Crystal  Space group  Theory  Result
KNbSe2  P63/mmc  PBEsol, with HSE06's band energies  τm (electrons) 18 fs; μn from full matrix elements, maximum over axes 53 cm²/(V s); electron density-of-states effective mass (HSE06) 3.73 m0; absolute value of the Seebeck coefficient S at n = 10¹⁸ cm⁻³ (n-type, same model) 630 μV/K; weighted electron mobility 330 cm²/(V s); electron mobility along the c axis of a tetragonal, trigonal or hexagonal crystal 53 cm²/(V s)
K2LiP  Cmcm  PBEsol, with HSE06's band energies  τm (electrons) 20 fs; μn from full matrix elements, maximum over axes 160 cm²/(V s); electron density-of-states effective mass (HSE06) 0.23 m0; absolute value of the Seebeck coefficient S at n = 10¹⁸ cm⁻³ (n-type, same model) 290 μV/K; electron mobility weighted by the density-of-states effective mass to the power 3/2 16 cm²/(V s); acoustic phonon contribution to electron resistivity (to the nearest 5%) 0.0 %